Y4SiTeS2 in P2/m, no. 10 by r²SCAN -> real part of the relative permittivity at 633 nm 3.3, imaginary part of the dielectric function at 633 nm 8.3
Bi10Ba8O27 in R-3, no. 148 by r²SCAN (remark: metallic, and in good metals electrons carry most of the heat) -> B/G 2.24, longitudinal wave speed cL 4.50 km/s, shear sound velocity 2.38 km/s, average sound velocity 2.66 km/s, Debye characteristic temperature 311 K, lower limit of lattice thermal conductivity 0.79 W m-1 K-1
In2PbI2Br2 in C2/m, no. 12 by r²SCAN+rVV10 -> heat of formation -0.70 eV atom⁻¹
AuCa2P in Amm2, no. 38 by r²SCAN -> atomic volume 23.6 Å3/atom
VCaB4 in P6/mmm, no. 191 by r²SCAN -> ε2^inter(0.5 eV) 21, ε2^inter(0.75 eV) 22, ε2^inter(1 eV) 24, ε2^inter(1.25 eV) 29, ε2^inter(1.5 eV) 24, ε2^inter(2 eV) 13
EuLiO2 in Pnma, no. 62 by r²SCAN -> slope of Eg versus pressure 2.2 meV/GPa, computed volume deformation potential of the band gap aV -0.24 eV, computed direct-gap volume deformation potential aV -1.51 eV, logarithmic derivative of the magnetic moment with respect to volume 0.11, bulk modulus −V(∂P/∂V) 110 GPa
Na2CsPS4 in I-42m, no. 121 by r²SCAN+rVV10 -> energy above the convex hull 25 meV/atom, cohesion energy 3.46 eV atom⁻¹, ρ 2.63 g cm⁻³
ZnPt3Co2 in P4/mmm, no. 123 by r²SCAN -> elastic stiffness constant C11 411 GPa, elastic stiffness constant C12 91.2 GPa, elastic stiffness constant C13 165 GPa, elastic stiffness constant C33 298 GPa, elastic stiffness constant C44 99.8 GPa, elastic stiffness constant C66 46.2 GPa
MgGeB2O6 in C2/c, no. 15 by r²SCAN -> bulk modulus K 195 GPa
FeLi3K2O4 in P21/c, no. 14 by r²SCAN+U -> elastic stiffness constant C11 131 GPa, elastic stiffness constant C12 30.0 GPa, elastic stiffness constant C13 38.3 GPa, elastic stiffness constant C22 99.9 GPa, elastic stiffness constant C23 40.7 GPa, elastic stiffness constant C33 121 GPa
RhPbAgF6 in P42nm, no. 102 by r²SCAN -> Rh 4d orbital occupancy per atom 7.1, mean energy of the filled rhodium 4d states measured from the valence band edge -2.01 eV, F 2p orbital occupancy per atom 5.6, mean energy of the filled fluorine 2p states measured from the valence band edge -4.68 eV
La6C2O3N in C2/m, no. 12 by r²SCAN -> g(EF) 0.18 per eV per atom
SnZnSr2O5 in Cmc21, no. 36 by r²SCAN shifted to the HSE06 gap -> a-axis refractive index at 589 nm 1.97, refractive index along the b axis at 589 nm 1.96, refractive index at 589 nm for light polarized along c 1.91
Zn2SeS in R3m by r²SCAN + spin-orbit coupling -> energy separation between the VBM and the split-off band 0.27 eV, spin splitting ΔEVB 0.00 meV, magnitude of the conduction-band spin splitting 0.00 meV
Sn3Cs2Se7 in C2/c, no. 15 by r²SCAN+rVV10 -> distance between the nearest tin and selenium atoms 2.53 Å, distance between the nearest cesium and selenium atoms 3.63 Å
V2CrNa3Te6 in C2/m, no. 12 by r²SCAN+rVV10 -> V quadrupolar coupling constant CQ (absolute value) 2.93 MHz, highest NQR transition frequency for V 0.618 MHz
GaPd2CaGe in P4/nmm, no. 129 by r²SCAN -> Ge 4s orbital occupancy per atom 1.5, barycentre of the filled part of the Ge 4s band referenced to the Fermi energy -8.99 eV, Ge 4p orbital occupancy per atom 3.1, barycentre of the filled part of the Ge 4p band referenced to the Fermi energy -3.25 eV
alphaII-VO5P by r²SCAN+rVV10 -> electron effective mass 6.20 m_0
Rh5TiHf4 in P4/mmm, no. 123 by r²SCAN -> unscreened Drude plasma frequency ħω_p 5.46 eV, unscreened plasma energy (minimum over polarisation directions) 3.92 eV, lowest plasmon energy ħω_pl 12.19 eV, localised surface plasmon Q factor (−ε1/ε2) for 633 nm light 0.28, absorptance averaged over the solar spectrum in the opaque limit 39 %, visible transmittance T_vis at a film thickness of 10 nm 47 %
AlInZnY2 in P21/m, no. 11 by r²SCAN -> g(EF) 0.53 per eV per atom
Pd2IrPa in P4/mmm, no. 123 by r²SCAN -> computed band gap with SOC 0.00 eV
Sc5SiTe5 in C2/m by r²SCAN+rVV10 -> unscreened Drude plasma frequency ħω_p 2.55 eV, unscreened plasma energy (minimum over polarisation directions) 2.32 eV, lowest plasmon energy ħω_pl 0.74 eV, width of the transparent region above the plasmon frequency 0.00 eV, absorptance averaged over the solar spectrum in the opaque limit 63 %, visible transmittance T_vis at a film thickness of 10 nm 35 %
RuFe4V5 in P4/mmm, no. 123 by r²SCAN -> absorptive part ε2 of the interband dielectric function averaged from 800 to 2500 nm 33
Sc8SiTe3 in Pm, no. 6 by r²SCAN -> bulk modulus K 74 GPa